Simulation summary

SCAN gives GeSi3O8 (Pmmm) an electron band mass of 0.43 m_e. DFT (LDA) gives GePb2C2 (R3m) a V/N of 18 Å^3/atom. DFT-PBE predicts that HgZn7Se4S4 (Pm) has a directionally averaged hole effective mass (harmonic mean) of 0.302 m_e. DFT-PBEsol predicts that Ba3B2As4 (P2_12_12_1) ((010) plane strained biaxially by +2%) has a largest As–ligand distance in the first coordination shell of 1.874 angstrom and an out-of-plane strain ε_⊥ for the (010) orientation of -1.560 %. DFT-PBE predicts that BiMnO3 (R3) (remark: not the ground state; doubtful: the cells may differ in a second way, such as a distortion that only some of them made, so their differences needn't come from the stated change) has a maximum site-projected spin moment of 4.184 μ_B. When BiMnO3 (monoclinic perovskite, C2) is measured, the ordered moment is 3.2 μB (for Mn, 20 K, neutron powder diffraction). DFT-PBE predicts that SrCr2Ga3 (Cmcm) has a magnetic moment per atom of 0.3 μ_B/atom. DFT-PBE predicts that In5Sb4As (Imm2) has a V/N of 35 Å^3/atom. DFT-PBEsol predicts that a nanosheet of SnSe (remark: doubtful: the k-points may have missed a band edge, or a crossing of bands) has an EA of 3.5 eV.